## ZnCd2S2Se(100) slab (I-4m2, no. 119), 8.1 Å slab
r2SCAN+D4 results
remark: doubtful: it includes the strain energy of another functional's geometry
surface energy: 0.50 J/m²

## argutite (GeO2), (110) slab, 12.5 Å slab
r2SCAN meta-GGA results
remark: doubtful: it includes the strain energy of another functional's geometry
surface energy: 1.21 J/m²

## PbMg(100) slab (Pmma, no. 51), 8.0 Å slab
EAM (force field) results
surface energy: 0.42 J/m²

## AlAs(110) slab, 8.1 Å slab
PBEsol+D3(BJ) results
remark: doubtful: it includes the strain energy of another functional's geometry
surface energy: 1.08 J/m²

## AuZr2 (I4/mmm), (001) surface, 5.7 Å film
DFT (PBE) results
remark: doubtful: it includes the strain energy of another functional's geometry
surface energy: 2.12 J/m²

## α-cristobalite SiO2(001) slab (P4_12_12, no. 92), 5.2 Å slab
DFT-LDA results
surface energy: 2.29 J/m²
experimental value: SiO2 (amorphous): mean surface energy = 0.27 J/m² (surface enthalpy)

## CuCo3(111) slab (Pm-3m, no. 221), 4.1 Å slab
MACE-MPA-0 (machine-learned potential) results
surface energy: 1.87 J/m²

## Mo2GeSi3(010) slab (Amm2, no. 38), 6.8 Å slab
r2SCAN meta-GGA results
remark: doubtful: it includes the strain energy of another functional's geometry
surface energy: 2.14 J/m²

## Ti5WC6(100) slab (C2/m, no. 12), 6.4 Å slab
DFT-LDA results
surface energy: 2.06 J/m²

## chalcopyrite SnMgAs2(110) slab, 8.7 Å slab
DFT-LDA results
remark: doubtful: it includes the strain energy of another functional's geometry
surface energy: 0.71 J/m²

## Nb(111) slab, 4.8 Å slab
DFT-LDA results
remark: doubtful: it includes the strain energy of another functional's geometry
surface energy: 2.71 J/m²
experimental value: Nb (Im-3m): mean surface energy = 2.1 J/m² (high temperature, near melting point)

## AlCuAg2(11-20) slab (P3m1, no. 156), 7.1 Å slab
PET-OMat-S (machine-learned potential) results
surface energy: 1.00 J/m²

## AlCu3(100) slab (Pmmn, no. 59), 4.2 Å slab
DFT-LDA results
remark: doubtful: it includes the strain energy of another functional's geometry
surface energy: 1.70 J/m²

## Ag3Pd(11-20) slab (P-6m2, no. 187), 4.2 Å slab
DFT (PBEsol) results
surface energy: 1.36 J/m²

## Ge(0001) slab (P6_3/mmc, no. 194), 12.4 Å slab
WC results
remark: doubtful: it includes the strain energy of another functional's geometry
surface energy: 0.51 J/m²
experimental value: Ge (Fd-3m): surface energy = 1.06 J/m² ({111} implied)

## CdMgAsCl(11-20) slab (P3m1, no. 156), 8.8 Å slab
PET-OMAD-S (machine-learned potential) results
surface energy: 0.17 J/m²

## Ti2BC (P21/m), (100) surface, 13.1 Å film
CHGNet 0.3.0 (machine-learned potential) results
surface energy: 1.45 J/m²

## HgCdSSe(11-20) slab (R3m, no. 160), 6.5 Å slab
DFT (PBE) results
surface energy: 0.24 J/m²

## CoNiSi2 (Pmm2), (110) surface, 6.6 Å film
PET-OMat-S (machine-learned potential) results
surface energy: 1.18 J/m²

## TiGe2(010) slab (Immm, no. 71), 7.0 Å slab
optB86b-vdW results
remark: doubtful: it includes the strain energy of another functional's geometry
surface energy: 1.61 J/m²

## CoRu3(001) slab (C2/m, no. 12), 4.6 Å slab
DFT (PBEsol) results
surface energy: 3.15 J/m²

## NbVC2(11-20) slab (P-6m2, no. 187), 9.1 Å slab
DFT (PBEsol) results
surface energy: 3.19 J/m²

## AlGaCu2O4(010) slab (C2/m, no. 12), 5.9 Å slab
DFT (PBE) results
surface energy: 0.96 J/m²

## GeSe2(110) slab (I-42d, no. 122), 8.6 Å slab
PET-OMAD-S (machine-learned potential) results
surface energy: 0.51 J/m²